Task: estimate the r²SCAN result for Co3Ni4Rh (C2/m).
Answer: nearest-neighbour bond length d(Co–Ni) 2.46 Å, NN Ni–Ni separation 2.48 Å and nearest-neighbour bond length d(Co–Rh) 2.50 Å

Task: estimate the r²SCAN result for Fr2NaTlF6 (Fm-3m).
Answer: nearest-neighbour bond length d(Tl–F) 2.19 Å, nearest-neighbour bond length d(Na–F) 2.36 Å and nearest-neighbour bond length d(Fr–F) 3.22 Å

Task: estimate the r2SCAN+rVV10 result for Cs2K5O2Cl3 (I4/mmm).
Answer: nearest-neighbour bond length d(K–O) 2.56 Å, nearest-neighbour bond length d(Cs–O) 2.68 Å and nearest-neighbour bond length d(K–Cl) 3.32 Å

Task: estimate the r²SCAN result for ZrTi3Ru2 (P4/mmm).
Answer: nearest-neighbour bond length d(Ti–Ru) 2.64 Å and nearest-neighbour bond length d(Zr–Ti) 3.00 Å

Task: estimate the r2SCAN+rVV10 result for Li2Tl2Se3S (C2).
Answer: nearest-neighbour bond length d(Li–S) 2.40 Å, nearest-neighbour bond length d(Li–Se) 2.53 Å and nearest-neighbour bond length d(Tl–S) 2.56 Å

Task: estimate the r2SCAN+rVV10 result for Cs2PO4 (P21/m).
Answer: nearest-neighbour bond length d(P–O) 1.52 Å and nearest-neighbour bond length d(Cs–O) 2.94 Å

Task: estimate the r²SCAN result for NaPdH3 (Pm-3m).
Answer: nearest-neighbour bond length d(Pd–H) 1.79 Å and nearest-neighbour bond length d(Na–H) 2.53 Å

Task: estimate the r²SCAN result for Ce6Ru2Pb (C2/m).
Answer: nearest-neighbour bond length d(Ce–Ru) 2.27 Å, NN Ce–Ce separation 2.69 Å and nearest-neighbour bond length d(Ce–Pb) 3.32 Å

Q: What does r²SCAN give for UMn4Al8 (I4/mmm)?
A: The nearest-neighbour bond length d(Mn–Al) is 2.57 Å and the nearest-neighbour bond length d(U–Al) is 3.03 Å.

Q: What does r2SCAN+rVV10 give for TlAsBr4 (C2/c)?
A: The nearest-neighbour bond length d(As–Br) is 2.41 Å and the nearest-neighbour bond length d(Tl–Br) is 3.26 Å.

Q: What does r2SCAN+U give for CuCr3(PO4)4 (Pm)?
A: The nearest-neighbour bond length d(P–O) is 1.50 Å, the nearest-neighbour bond length d(Cu–O) is 1.89 Å and the nearest-neighbour bond length d(Cr–O) is 1.91 Å.

Q: What does r²SCAN give for CaPt2Ga (R-3m)?
A: The nearest-neighbour bond length d(Pt–Ga) is 2.54 Å, the nearest-neighbour bond length d(Ca–Pt) is 3.12 Å and the nearest-neighbour bond length d(Ca–Ga) is 3.22 Å.

Q: What does r²SCAN give for ZrZn16 (Cmcm)?
A: The NN Zn–Zn separation is 2.48 Å and the nearest-neighbour bond length d(Zr–Zn) is 2.80 Å.

Task: estimate the r2SCAN+U result for CsFe2P5O16 (Pc).
Answer: nearest-neighbour bond length d(P–O) 1.48 Å, nearest-neighbour bond length d(Fe–O) 1.93 Å and nearest-neighbour bond length d(Cs–O) 3.14 Å

Q: What does r²SCAN give for Ca3Mg4Sn4 (Immm)?
A: The nearest-neighbour bond length d(Mg–Sn) is 2.86 Å and the nearest-neighbour bond length d(Ca–Sn) is 3.34 Å.

Q: What does r2SCAN+rVV10 give for Y5AsSe5 (C2/m)?
A: The nearest-neighbour bond length d(Y–Se) is 2.80 Å and the nearest-neighbour bond length d(Y–As) is 2.82 Å.

Q: What does r²SCAN give for MgIn2SnO6 (R3)?
A: The nearest-neighbour bond length d(Sn–O) is 2.04 Å, the nearest-neighbour bond length d(Mg–O) is 2.06 Å and the nearest-neighbour bond length d(In–O) is 2.12 Å.

Task: estimate the r²SCAN result for Y4Cu5Zn3 (Pm).
Answer: NN Cu–Cu separation 2.50 Å, nearest-neighbour bond length d(Cu–Zn) 2.50 Å and nearest-neighbour bond length d(Y–Cu) 2.88 Å

Q: What does r2SCAN+rVV10 give for K2Sb2Te3Se (P1)?
A: The nearest-neighbour bond length d(Sb–Se) is 2.57 Å, the nearest-neighbour bond length d(Sb–Te) is 2.81 Å, the nearest-neighbour bond length d(K–Se) is 3.35 Å and the nearest-neighbour bond length d(K–Te) is 3.36 Å.

Task: estimate the r²SCAN result for Zr5Fe3 (P4/mmm).
Answer: nearest-neighbour bond length d(Zr–Fe) 2.75 Å

Task: estimate the r²SCAN result for Ba2ScGeO6 (Fm-3m).
Answer: nearest-neighbour bond length d(Ge–O) 1.92 Å, nearest-neighbour bond length d(Sc–O) 2.12 Å and nearest-neighbour bond length d(Ba–O) 2.86 Å

Q: What does r2SCAN+rVV10 give for Tl2TeI2Cl4 (I4/m)?
A: The nearest-neighbour bond length d(Te–Cl) is 2.55 Å, the nearest-neighbour bond length d(Te–I) is 2.95 Å and the nearest-neighbour bond length d(Tl–Cl) is 3.35 Å.

Q: What does r²SCAN give for Hf6In2Al (P-62m)?
A: The nearest-neighbour bond length d(Hf–Al) is 2.76 Å and the nearest-neighbour bond length d(Hf–In) is 2.99 Å.

Q: What does r2SCAN+rVV10 give for IrBr3Cl (Cc)?
A: The nearest-neighbour bond length d(Ir–Cl) is 2.28 Å and the nearest-neighbour bond length d(Ir–Br) is 2.41 Å.